First-principles data

GAM gives Cu-site Bi (Bi_Cu) (4-fold site) in α-copper(II) orthovanadate (1 in every 6 substituted) (remark: doubtful: the moment doesn't fit the electron count, so bands are partly filled on this k-mesh) a net spin moment of the cell of 3.14 μB and a largest spin moment on one atom of 0.471 μB. DFT-r2SCAN predicts that Cl substituting for Se (site 2 of 9) in a sheet of HfSn4SSe9 (1 in 18) (remark: doubtful) has a net spin moment of the cell of 0.333 μB and a largest spin moment on one atom of 0.025 μB. DD-r2SCANH predicts that a neutral N vacancy (Vac_N) (site 1 of 3) in VS2N3Br2 [#2] (simulation box of 32 atoms) has a net spin moment of the cell of 1 μB and a largest spin moment on one atom of 1.075 μB. DFT-r2SCAN predicts that Se-site As (AsSe) in CsNa2SbSe4 [#121] (1 in every 16 substituted) has a net spin moment of the cell of 1 μB and a largest spin moment on one atom of 0.479 μB. TM predicts that Ag-site Pd (PdAg) in AgNCO [#11] (1 in every 8 substituted) has a net spin moment of the cell of 1 μB and a largest spin moment on one atom of 0.658 μB. r2SCAN+D3(BJ) predicts that Ga-site Ge (GeGa) (site 4 of 4) in gallium(III) sulfide (Ga2S3) [#8] (1 in every 12 substituted) has a net spin moment of the cell of 1 μB and a largest spin moment on one atom of 0.188 μB. r2SCAN+D3(BJ)-ATM predicts that Al-site Zn (ZnAl) (site 1 of 2) in aluminum titanate (Al2TiO5) [#36] (1 in every 12 substituted) (remark: doubtful: the cell isn't fully relaxed) has a net spin moment of the cell of 1 μB and a largest spin moment on one atom of 0.222 μB. rVV10 predicts that neutral Li in an interstitial position (Li_i) in Hg2TeBr3 [#14] (simulation box of 24 atoms) has a net spin moment of the cell of 1 μB and a largest spin moment on one atom of 0.277 μB. r2SCAN+D3(BJ) predicts that Al substituting for Se (site 1 of 2) in epsilon-InSe [P-6m2] (1 in 16) (remark: doubtful: the moment doesn't fit the electron count, so bands are partly filled on this k-mesh) has a net spin moment of the cell of 0.777 μB and a largest spin moment on one atom of 0.167 μB. EV93 gives P-site Ge (GeP) in BaSrAg2P2 [#164] (1 in every 8 substituted) (remark: doubtful: the moment doesn't fit the electron count, so bands are partly filled on this k-mesh) a net spin moment of the cell of 0.527 μB and a largest spin moment on one atom of 0.078 μB. vdW-DF-C09 predicts that a neutral Rh interstitial in half-Heusler HfRhAs [F-43m] (24-atom cell) has a net spin moment of the cell of 1.074 μB and a largest spin moment on one atom of 0.443 μB. DFT-PBEsol gives a neutral As vacancy (VAs) (site 3 of 4) in InAl5As6 [#146] (simulation box of 24 atoms) (remark: doubtful) a net spin moment of the cell of 0.317 μB and a largest spin moment on one atom of 0.020 μB. PBEsol+D3(BJ) predicts that Si-site Ga (GaSi) (site 1 of 2) in keatite (silica) (1 in every 12 substituted) has a net spin moment of the cell of 1 μB and a largest spin moment on one atom of 0.097 μB. DFT-r2SCAN predicts that Cd substituting for W in SrWO4 [C2/c] (1 in 4) has a net spin moment of the cell of 4 μB and a largest spin moment on one atom of 0.847 μB. DFT-PBEsol predicts that a neutral Fe vacancy (VFe) in Sc2FePt [#225] (simulation box of 32 atoms) (remark: doubtful) has a net spin moment of the cell of 2.099 μB. DFT-r2SCAN predicts that a neutral Ca vacancy (VCa) in SrCaNI [#186] (simulation box of 32 atoms) has a net spin moment of the cell of 2 μB and a largest spin moment on one atom of 0.614 μB. DFT-HSE06 predicts that a neutral native Mo interstitial (Mo_i) in WMo2VTe8 [#187] (simulation box of 36 atoms) (remark: doubtful: the k-mesh, or the interpolation on it, may be too coarse) has a net spin moment of the cell of 0.500 μB and a largest spin moment on one atom of 0.086 μB. PBEsol+SOC predicts that a neutral Np vacancy (VNp) in neptunium diarsenide (NpAs2) [#129] (simulation box of 24 atoms) (remark: doubtful) has a net spin moment of the cell of 14.9 μB. TASK predicts that Hg substituting for Zn in ZnBi2MnO6 [R3] (1 in 4) has a net spin moment of the cell of 12 μB and a largest spin moment on one atom of 3.085 μB. DFT-r2SCAN gives K-site Ba (BaK) (site 1 of 2) in Cs3RbK2Sb2 [#156] (1 in every 8 substituted) (remark: doubtful: the moment doesn't fit the electron count, so bands are partly filled on this k-mesh) a net spin moment of the cell of 0.750 μB and a largest spin moment on one atom of 0.130 μB. DFT-r2SCAN gives K-site Cs (CsK) in rinneite (K3NaFeCl6) (1 in every 12 substituted) a net spin moment of the cell of 16 μB and a largest spin moment on one atom of 3.624 μB. DFT-HSE06 gives a neutral W-on-Mo antisite in W2MoAl3N6 [P3m1] (48-atom cell) (remark: doubtful: the cells may differ in a second way, such as a distortion that only some of them made, so their differences needn't come from the stated change) a net spin moment of the cell of 0.092 μB and a largest spin moment on one atom of 0.022 μB. TASK gives Si-site Ni (NiSi) in tetragonal silicon disulfide (1 in every 8 substituted) a net spin moment of the cell of 2 μB and a largest spin moment on one atom of 1.042 μB. DFT-PBEsol predicts that a neutral O vacancy (VO) (site 1 of 2) in HCrO2 [#9] (simulation box of 32 atoms) (remark: doubtful: it relaxed to a cell whose proportions differ from the given one's by over 8%) has a net spin moment of the cell of 0.000 μB and a largest spin moment on one atom of 2.392 μB. DFT (LDA) predicts that O-site F (FO) in GeCu2O4 [#15] (1 in every 16 substituted) (remark: doubtful) has a net spin moment of the cell of 0.000 μB and a largest spin moment on one atom of 0.000 μB. DFT (LDA) gives Sb substituting for S (10-fold site) in Sr2Bi2O2S3 [C2/m] (1 in 9) a net spin moment of the cell of 0.993 μB and a largest spin moment on one atom of 0.220 μB. DFT-r2SCAN predicts that a neutral Hf-on-Ba antisite (6-fold site) in Ba2HfS4 [P21/m] (28-atom cell) has a net spin moment of the cell of 2 μB and a largest spin moment on one atom of 0.704 μB. DFT-r2SCAN predicts that a neutral native Cr interstitial (Cr_i) in CrAlSe3 [#36] (simulation box of 30 atoms) has a net spin moment of the cell of 24 μB and a largest spin moment on one atom of 3.846 μB. DFT-PBEsol predicts that Ge-site Co (CoGe) (4-fold site) in germanium nitride (Ge3N4) [#141] (1 in every 12 substituted) (remark: doubtful: the moment doesn't fit the electron count, so bands are partly filled on this k-mesh) has a net spin moment of the cell of 1.868 μB and a largest spin moment on one atom of 1.432 μB. optB88-vdW predicts that Ca substituting for Ag in AgBC4N4 [P-43m] (1 in 4) has a net spin moment of the cell of 0.999 μB and a largest spin moment on one atom of 0.132 μB. DFT-r2SCAN gives Ag-site Mg (MgAg) in KAgSiF6 [#149] (1 in every 6 substituted) a net spin moment of the cell of 1 μB. DFT-PBEsol predicts that a neutral Al vacancy in AlBiO4 [Cmmm] (24-atom cell) has a net spin moment of the cell of 2.969 μB and a largest spin moment on one atom of 0.456 μB.